| formula | symmetry | case | theory | remark | result |
|---|---|---|---|---|---|
| monoclinic ordered Hf0.5Zr0.5S2 | C2/m | substitutional Bi on the Zr site, 16.7% Bi doping | r2SCAN+D3(BJ) | doubtful: two programs disagree under rev-vdW-DF2 | lattice constant a 13.19 Å |
| tetragonal NiO (nickel monoxide) | I4/mmm | substitutional Fe on the Ni site, doped with 6.25% iron and biaxially strained by +2.4% in the (001) plane | DFT (PBE) | not the ground state | density of states within about 0.4 eV of the Fermi level 0.624 states/eV per atom; spin polarisation near the Fermi level -30.24 %; net spin moment of the cell 31.67 μB; largest spin moment on one atom 3.821 μB |
| orthorhombic S4 Sn1 Ti1 | Imma | (110)-oriented surface, 10.2 Å thick | HSE06 hybrid DFT | - | ionization potential 6.87 eV |
| tetragonal ZrSiTe (zirconium silicon telluride) | P4/nmm | (100)-oriented surface, 3.7 Å thick | DFT (PBE) | doubtful: it includes the strain energy of another functional's geometry | surface energy 0.95 J/m² |
| trigonal C1 Hf3 N2 | P-3m1 | - | DFT (PBE) | - | energy of formation -1.53 eV per atom |
| monoclinic Al1 Mo2 N4 W1 | Cm | - | DFT (PBE) | - | lowest optical phonon at the zone centre (negative if imaginary) 101.6 cm⁻¹ |
| monoclinic ordered Hf1.5Zr1.5CN2 | Pm | - | r2SCAN meta-GGA | - | volume 12.1 Å³ per atom |
| trigonal Ge3 Si2 Sn1 | P3m1 | neutral antisite Sn on the Si sublattice (site 1 of 2), relative to the pure elements, supercell of 24 atoms | PET-OMAD-S (machine-learned potential) | - | defect formation energy 0.09 eV |
| Cs3HF2 | Immm | - | r2SCAN meta-GGA | doubtful | mean electron mass 0.68 electron masses |
| NiAs-type nickel monoantimonide | - | (10-10)-oriented surface, 13.6 Å thick | r2SCAN meta-GGA | - | calculated band gap 0.00 eV |
| monoclinic Al1 In2 P1 Sb2 | Cm | (010)-oriented surface, 8.8 Å thick | DFT (PBEsol) | - | electron affinity 4.01 eV |
| α-AgF2 | Pbca | sheet, 1 layer | vdW-DF | - | density of states within about 0.2 eV of the Fermi level 1.002 states/eV per atom |